Computed values

[r2SCAN+D4 with independent particles and HSE06's gap] GeSeS (Pmmn): spread of the onset of absorption between polarisations = 0.92 eV, limiting solar efficiency of a film 500 nm thick = 15.3 %, electronic permittivity by independent particles = 6.51, absorption coefficient at 589 nm = 1.17 per μm
[r2SCAN] (001) Co6NiCuB4 surface (Pm): surface energy = 2.73 J/m2
[r2SCAN+rVV10] SnGeTe2 (Pm): lattice thermal conductivity in its best direction at 300 K by the Boltzmann equation in r2SCAN = 2.93 W/(m K)
[r2SCAN] Ti2Fe2Ir2ZnSi (R-3m): net magnetic moment = 0.00 μB/atom
[r2SCAN] LiNbCoGa (F-43m): formation energy = -0.31 eV/atom
[Boltzmann equation in the hybrid HSE06] GaAl3N4 (P-4m2), temperature: 300, grain: 20: mean lattice thermal conductivity at 300 K by the Boltzmann equation in HSE06 = 129.12 W/(m K), lattice thermal conductivity in its worst direction at 300 K by the Boltzmann equation in HSE06 = 81.01 W/(m K), ratio of the best direction's lattice thermal conductivity to the worst's at 300 K by the Boltzmann equation in HSE06 = 1.89, mean width of the phonons, as a share of their frequency, at 300 K by the Boltzmann equation in HSE06 = 0.20 %, share of the lattice thermal conductivity that is tunnelling between modes at 300 K by the Boltzmann equation in HSE06 = 0.00 %, mean lattice thermal conductivity in HSE06 at 300 K in grains of 20 nm = 19.5 W/(m K)
[HSE06] CAsOF7 (P2_1/c): calculated band gap = 7.40 eV
[r2SCAN] Be3V2O8 (P-4): density = 3.21 g/cm³, energy above competing phases = 121 meV/atom, cohesive energy = 5.93 eV/atom
[r2SCAN0] LaAlF6 (R-3m): net magnetic moment = 0.00 μB/atom
[r2SCAN] AuCu3-type ScIn3: shear modulus = 24 GPa, Young's modulus = 65 GPa
[Ziman's formula (on r2SCAN's electron-phonon coupling, with PBEsol's spin-orbit correction)] Pt2HfAl (P6_3/mmc), spin-orbit: if heavy: rise of the phonon-limited resistivity with temperature at 300 K in r2SCAN, with any correction for spin-orbit coupling = 0.364 % per K
[r2SCAN+rVV10] (012) K2CdGeSe4 surface (Pca2_1): surface energy = 0.35 J/m2